Computed values

formula & space group & case & theory & remark & formation enthalpy [eV] \\
\hline
hexagonal Zr5Sb3P & P63/mcm & neutral missing Sb atom, 36-atom cell, from the pure elements & HSE06 & doubtful: it includes the strain energy of another functional's geometry & 3.27 \\
tetragonal Bi2RhY & P4/nmm & neutral missing Rh atom, 32-atom cell, from the pure elements & BEEF-vdW & doubtful: it includes the strain energy of another functional's geometry & 0.38 \\